DFT results

TiNa₂F₆ (P321, No. 150), calculated at 300 K
functional: DFT-r2SCAN
lattice thermal conductivity κL of an individual 100 nm crystallite along the a axis: 1.1 W m-1 K-1
b-axis lattice thermal conductivity of a single 100 nm grain: 1.1 W m-1 K-1
lattice thermal conductivity along the c axis within a single 100 nm grain: 0.95 W m-1 K-1

MoLaN₃ (R3c, No. 161), calculated at 600 K
functional: DFT-r2SCAN
lattice thermal conductivity κL of an individual 100 nm crystallite along the a axis: 2.8 W m-1 K-1
b-axis lattice thermal conductivity of a single 100 nm grain: 2.8 W m-1 K-1
lattice thermal conductivity along the c axis within a single 100 nm grain: 2.3 W m-1 K-1

MnHoO₃ (Pnma, No. 62), calculated at 300 K
functional: r2SCAN+U
lattice thermal conductivity κL of an individual 100 nm crystallite along the a axis: 3.3 W m-1 K-1
b-axis lattice thermal conductivity of a single 100 nm grain: 4.6 W m-1 K-1
lattice thermal conductivity along the c axis within a single 100 nm grain: 3.6 W m-1 K-1

NbSr₅N₅ (Pbcm, No. 57), calculated at 300 K
functional: DFT-r2SCAN
lattice thermal conductivity κL of an individual 100 nm crystallite along the a axis: 1.9 W m-1 K-1
b-axis lattice thermal conductivity of a single 100 nm grain: 1.7 W m-1 K-1
lattice thermal conductivity along the c axis within a single 100 nm grain: 2.3 W m-1 K-1